Computed values

When an interstitial beryllium atom paired with a substitutional lithium impurity at the gallium site in gallium(III) nitride (GaN) (charge +1, spin 1/2, about Cs symmetry, nucleus: Ga with 4 N at 1.94 to 1.95 Å, 4.73 Å from the atom with the most spin, mean of 2 alike) is calculated with r2SCAN on HSE06 geometries, the ⁶⁹Ga quadrupolar coupling constant CQ is -3.00 MHz and the Voronoi spin population of the atom is 0.002 electrons.